Hf₂Sn₃S₂Se₈ [P3m1], +4.5% biaxial strain in the (0001) plane | r2SCAN0 | calculated VBM–CBM gap 2.2 eV
Sc2TeSe [Cm] | HSE06 | calculated VBM–CBM gap 0.0 eV
Be₈HfTa₃ [Fmmm] | HISS | calculated VBM–CBM gap 0.0 eV
V₃Ta₅ [P4/mmm] | PBEsol+SOC | calculated VBM–CBM gap 0.0 eV
C₅FeO₅ [C2/c] | evGW0@r2SCAN | calculated VBM–CBM gap 6.8 eV
FeBi2O6 [Pnnm], at 5 GPa | r2SCAN | calculated VBM–CBM gap 0.0 eV
Fe2Pd3Ni3 [Pm], +1.5% biaxial strain in the (001) plane | PBEsol+SOC | calculated VBM–CBM gap 0.0 eV
CsRhS₂ [R3m] | PBEsol+DMFT | calculated VBM–CBM gap 1.5 eV